We ran DFT (PBEsol) on InGa4AlAs6 [Cm] and found that its calculated E_g (direct) is 0.367 eV.